tetragonal AlTa(110) (No. 123) (7.9 Å film) was studied in PBEsol, where its density of states within about 0.2 eV of the Fermi level equals 0.611 states/eV per atom. The (110) surface of ThSi2 (I41/amd) (5.8 Å film) was studied in PBEsol, where its density of states within about 0.2 eV of the Fermi level equals 0.589 states/eV per atom.